Calculated properties

Au diffusing by the vacancy mechanism in HfC in Fm-3m (substitutional on the C site, paired with a C vacancy, chemical potentials limited by the elemental phases or spontaneous vacancy formation, competing compounds neglected) was studied in RPBE on r2SCAN geometries (remark: the same calculation in r2SCAN missed its lab check; diffusion in real samples may be far faster), where its diffusion activation energy at the equilibrium vacancy concentration under Hf-rich conditions equals 3.51 eV and its diffusion activation energy at the equilibrium vacancy concentration under C-rich conditions equals 4.64 eV.